Computed values

Calculations on Pt on Si's site in 4H-SiC (P63mc) (on the hexagonal site of Si, net spin 2 μB at charge 0 and 3 μB at charge -1) with r2SCAN + one-dimensional multiphonon theory with HSE06 coupling (remark: the spin is unsure; from an extrapolated curve; other routes probably dominate; such values missed their lab check badly, and real capture can be far faster) yield a direct multiphonon capture cross-section at 300 K (hole capture at charge -1) of 2.5e-20 cm².
Calculations on a C-for-O substitution (CO) in monoclinic hafnia (P21/c) (on O bonded to 4 Hf at 2.20 Å on average, magnetization 1 μB per cell at charge -1 and 0 μB per cell at charge -2) with HSE06 + one-dimensional multiphonon theory (remark: one charge is never the lowest (negative U); such values missed their lab check badly, and real capture can be far faster) yield a direct multiphonon capture cross-section at 300 K (electron capture at charge -1) of 1.6e-24 cm², a direct multiphonon capture cross-section at 450 K (electron capture at charge -1) of 5.1e-23 cm² and a direct multiphonon capture coefficient at 300 K (electron capture at charge -1) of 1.5e-17 cm³/s.
Calculations on an Ir-for-Ga substitution (IrGa) in wurtzite gallium nitride (spin state with total moment 0 μB for defect charge +2 and 1 μB for defect charge +1) with HISS + one-dimensional multiphonon theory with HSE06 coupling (remark: from an extrapolated curve; other routes probably dominate; such values missed their lab check badly, and real capture can be far faster) yield a direct multiphonon capture cross-section at 300 K (electron capture at charge +2) of 5.8e-24 cm².
With HISS + one-dimensional multiphonon theory with HSE06 coupling, we obtain for a Hf interstitial defect (Hf_i) in diamond cubic silicon (spin state with total moment 2 μB for defect charge +2 and 3 μB for defect charge +1) (remark: the spin is unsure; from an extrapolated curve; other routes probably dominate; such values missed their lab check badly, and real capture can be far faster) a direct multiphonon capture cross-section at 300 K (hole capture at charge +1) of 5.6e-23 cm².
Calculations on an Ir interstitial defect (Ir_i) in alpha-aluminum oxide (R-3c) (total magnetization (μB): 0 for q = +3, 1 for q = +2, metastable minimum for q = +2) with r2SCAN + one-dimensional multiphonon theory with HSE06 coupling (remark: the same atoms are lower as another defect; the carrier changes its orbital on the way; from an extrapolated curve; other routes probably dominate; such values missed their lab check badly, and real capture can be far faster) yield a direct multiphonon capture cross-section at 300 K (electron capture at charge +3) of 1.1e-15 cm².
Calculations on a defect pair of an Al-for-Zn substitution and the O vacancy (AlZn–VO) in InGaZnO4 (IGZO) (P2/m) (ordered-cation model, O site with local environment In×3, Zn×1, mean 2.12 Å, N↑ − N↓ equivalent to 0 μB at q = +3 and 1 μB at q = +2) with HSE06 + one-dimensional multiphonon theory (remark: one charge is never the lowest (negative U); the pair isn't bound at some charges; from an extrapolated curve; near or past the s-wave limit, so it only shows fast capture; such values missed their lab check badly, and real capture can be far faster) yield a direct multiphonon capture cross-section at 300 K (electron capture at charge +3) of 7.6e-12 cm², a direct multiphonon capture cross-section at 150 K (electron capture at charge +3) of 1.5e-11 cm², a direct multiphonon capture cross-section at 450 K (electron capture at charge +3) of 5e-12 cm², a direct multiphonon capture coefficient at 300 K (electron capture at charge +3) of 0.00018 cm³/s and an activation energy of the capture cross-section near 300 K (electron capture at charge +3) of -0.03 eV.
With r2SCAN + one-dimensional multiphonon theory with HSE06 coupling, we obtain for a vacancy of N in beta-Si3N4 (P63/m) (on the N site with 3 Si neighbours at a mean 1.74 Å, net spin 0 μB at charge -1 and 1 μB at charge -2, in a metastable form at charge -2) (remark: such values missed their lab check badly, and real capture can be far faster) a direct multiphonon capture cross-section at 300 K (electron capture at charge -1) of 6e-19 cm².
With HISS + one-dimensional multiphonon theory with HSE06 coupling, we obtain for a W-for-Ga substitution (WGa) in beta-gallium(III) oxide (C2/m) (on Ga bonded to 6 O at 2.00 Å on average, magnetization 1 μB per cell at charge +2 and 2 μB per cell at charge +1) (remark: the carrier changes its orbital on the way; from an extrapolated curve; other routes probably dominate; such values missed their lab check badly, and real capture can be far faster) a direct multiphonon capture cross-section at 300 K (electron capture at charge +2) of 7.5e-17 cm².
With r2SCAN + one-dimensional multiphonon theory with HSE06 coupling, we obtain for a H interstitial defect (H_i) in wurtzite aluminum nitride (P63mc) (spin state with total moment 1 μB for defect charge 0 and 0 μB for defect charge -1) (remark: one charge is never the lowest (negative U); other routes probably dominate; such values missed their lab check badly, and real capture can be far faster) a direct multiphonon capture cross-section at 300 K (hole capture at charge -1) of 8.5e-18 cm².
With DD-r2SCAN + one-dimensional multiphonon theory with HSE06 coupling, we obtain for substitutional Cu (CuGe) in diamond-cubic germanium (spin state with total moment 1 μB for defect charge -2 and 0 μB for defect charge -3) (remark: such values missed their lab check badly, and real capture can be far faster) a direct multiphonon capture cross-section at 300 K (electron capture at charge -2) of 3.4e-18 cm².
Calculations on a Sc-for-Si substitution (ScSi) in alpha-quartz silica (P3221) (spin state with total moment 1 μB for defect charge 0 and 0 μB for defect charge -1) with HISS + one-dimensional multiphonon theory with HSE06 coupling (remark: the carrier changes its orbital on the way; from an extrapolated curve; other routes probably dominate; near or past the s-wave limit, so it only shows fast capture; such values missed their lab check badly, and real capture can be far faster) yield a direct multiphonon capture cross-section at 300 K (hole capture at charge -1) of 6.3e-13 cm².
Calculations on a Cr-for-Zr substitution (CrZr) in monoclinic zirconium dioxide (P21/c) (spin state with total moment 2 μB for defect charge 0 and 3 μB for defect charge -1) with DD-r2SCAN + one-dimensional multiphonon theory with HSE06 coupling (remark: the host also self-traps holes; near or past the s-wave limit, so it only shows fast capture; depends on where the coupling is taken; such values missed their lab check badly, and real capture can be far faster) yield a direct multiphonon capture cross-section at 300 K (hole capture at charge -1) of 4.2e-15 cm².